Computed values

The (010) surface of orthorhombic PtLu2 in Pnma, #62 (9.2 Å film) was studied in PBEsol, where its density of electronic states g(E) within roughly 0.4 eV on either side of the Fermi level equals 0.920 states/eV per atom.
Within HSE06, a neutral Zn interstitial in Cd4Zn4Se7Te in Pmm2 (32-atom cell) is found to have a calculated width of the largest electronic gap close to E_F of 0.918 eV and a calculated energy gap between occupied and unoccupied states of 0.398 eV.
The Te_I defect in hexagonal CaSrNI in P6_3mc, #186 (1 in 8) was studied in HSE06 (remark: doubtful: a missing or small moment may come from starting with too little spin, or none), where its calculated width of the largest electronic gap close to E_F equals 2.820 eV, its total magnetization of the cell equals 0.000 μ_B and its maximum local spin moment equals 0.000 μ_B.
Within PBEsol, the Se_Cl defect (site 2 of 3) in α-TcCl3 (1 in 18) is found to have a total magnetization of the cell of 1 μ_B and a maximum local spin moment of 0.248 μ_B.
Rb2AsOF5 in I4mm was studied in DSH, where its calculated energy band gap equals 9.2 eV.
The (11-20) surface of trigonal Cu2AsCl in P3m1, #156 (8.3 Å film) was studied in PBEsol, where its specific surface energy equals 0.2 J m⁻².
Within r2SCAN+SOC, the Ba_Sr defect in tetragonal Ga2Ca2Sr in I4/mmm, #139 (1 in 5) is found to have a substitution energy of 0.0 eV.
Zn2Al3 in P-3m1 was studied in LDA (remark: doubtful: it includes the strain energy of another functional's geometry), where its ΔH_f equals 0.0 eV atom⁻¹.
Within PBEsol, rhombohedral GaCdSbTe in R3m, #160 is found to have a Hill-averaged shear modulus G_H of 21.40 GPa, a Young's modulus E in the Hill approximation of 55.51 GPa, a C11 of 75.77 GPa, a C12 of 29.45 GPa, a C13 of 27.57 GPa and a C33 of 90.78 GPa.
Within DD-r2SCANH, cubic RuYKH6 in F-43m, #216 is found to have a calculated width of the largest electronic gap close to E_F of 4.348 eV and a calculated energy gap between occupied and unoccupied states of 4.348 eV.
Within PBEsol, the (010) surface of ScBiSe3 in P21/m (7.9 Å film) is found to have a CBM depth below vacuum of 4.4 eV.
Within PBEsol, the (100) surface of triclinic Cu2Au13 in P-1, #2 (9.9 Å film) is found to have a density of electronic states g(E) within roughly 0.2 eV on either side of the Fermi level of 0.324 states/eV per atom.
The V_P^0 defect (site 3 of 3) in rhombohedral ordered InP0.75Sb0.25 in R3m, #160 (32-atom cell) was studied in r2SCAN (remark: doubtful), where its total magnetization of the cell equals 0.481 μ_B and its maximum local spin moment equals 0.075 μ_B.
Within PBEsol+D3(BJ), monoclinic AlCuSeS in Cc, #9 is found to have an electron effective mass of 0.17 m₀.
Sn substituting for As (site 5 of 5) in GaAl5As5Sb in Pm (1 in 20) was studied in r2SCAN, where its substitution energy equals 2.5 eV.
The (110) surface of full-Heusler AuBa2Sb (5.7 Å film) was studied in HSE06, where its calculated direct gap E_g,dir equals 1.141 eV.